1. Ti2S3Se (#156): DFT-LDA near-Fermi-level density of states (DOS, window half-width ≈ 0.2 eV) 0.257 states/eV per atom, shear modulus (VRH average) 35.74 GPa, Young's modulus E in the Hill approximation 86.55 GPa, elastic stiffness coefficient c11 153.6 GPa, elastic stiffness coefficient c12 32.99 GPa, elastic stiffness coefficient c13 16.67 GPa
2. NbMoCN (R3m): DFT (PBE) near-Fermi-level density of states (DOS, window half-width ≈ 0.2 eV) 0.396 states/eV per atom, Fermi-surface average of vF 5.196 10⁵ m/s